[r²SCAN] rhombohedral scandium aluminum nitride ScAlN₂ (R-3m, #166), point defect Hg_{Al}, 1 out of 8: a-axis length = 3.079 Å, unit-cell edge length c = 29.93 Å, mean dopant–neighbour distance over the 6 closest atoms = 2.278 Å, lattice volume change on a per-atom basis = 3.966 %
[GGA-PBE] hexagonal intermetallic FePtNi₂ (P-6m2, #187), (11-20) facet, 7.9 Å thin film: surface energy per unit area = 1.95 J/m²
[GGA-PBE] monoclinic intermetallic Li₄Mg (C2/m, #12): calculated band gap = 0.00 eV
[r²SCAN] trigonal SiGe (P-3m1, #164), point defect Sb_{Si}, 1 out of 18 (remark: doubtful: it includes the strain energy of another functional's geometry): substitutional energy = 1.00 eV
[PET-MAD-S 1.6 (machine-learned potential)] Al4PAs2Sb (P3m1), (11-20) surface, 4.1 Å film: surface energy per unit area = 0.58 J/m²
[r²SCAN+D3(BJ)] InSbSe3, sheet (remark: doubtful): valence band maximum below the vacuum level = 6.05 eV
[r²SCAN] tetragonal SnGeO₄ (I4₁/a, #88), (001) facet, 5.4 Å thin film: CBM depth below vacuum = 6.12 eV
[PBE+D3(BJ)] WMoSe4 (Pmma): average volume per atom = 19.8 A^3/atom
[GGA-PBEsol] monoclinic In₃Al₂P₄Sb (Cm, #8): average volume per atom = 24.8 A^3/atom
[r²SCAN] InSb2Ga6Al3P12 (C2) (remark: doubtful: the cell and its end members may not have kept one structure): energy relative to the composition-weighted average of InGa₂AlP₄ and SbGa₂AlP₄ in their Amm2 forms = 13.07 meV/atom
[HSE06@PBE] monoclinic GeSi₉ (Cm, #8), point defect Ge_{Si}× (site 2 of 9), 30 atoms per supercell: calculated width of the largest electronic gap close to EF = 1.072 eV, calculated energy separation between the highest filled and lowest empty states = 1.072 eV
[GGA-PBEsol] EuZn2PAs (P3m1), (11-20) surface, 6.1 Å film: mean NN distance = 2.502 Å, film thickness (nucleus to nucleus) = 4.487 Å, minimum nearest-neighbour distance = 2.358 Å
[SevenNet-0 (machine-learned potential)] tetragonal hafnium titanium nitride HfTi₂N₃ (I4/mmm, #139), point defect V_{N}× (next to 4 Hf and 2 Ti), 30 atoms per supercell, pure elements as reference: ΔEf = 3.38 eV
[PET-MAD-S 1.6+D3(BJ) (machine-learned potential)] monoclinic InSb₃Se₆ (Cm, #8), point defect V_{Se}× (site 6 of 6), 30 atoms per supercell, pure elements as reference: ΔEf = 1.96 eV
[GGA-PBEsol] willemite-II Si3N4 (I-43d): calculated width of the largest electronic gap close to EF = 3.968 eV, calculated energy separation between the highest filled and lowest empty states = 3.968 eV [measured: Si3N4 (amorphous): band gap 5.0 eV (stoichiometric)]
[GGA-PBEsol] MgAg2SiS4 (I-4), neutral Si-on-S antisite, 32-atom cell: calculated width of the largest electronic gap close to EF = 0.397 eV, calculated energy separation between the highest filled and lowest empty states = 0.038 eV